Simulation summary

quadruple perovskite SrCu3Sn4O12, temperature: 300
functional: Boltzmann equation in PET-OMat, on a structure that the potential relaxed and DFT didn't
remark: without scattering by spins
κL anisotropy (max/min) at 300 K from the phonon BTE with an ML potential: 1.00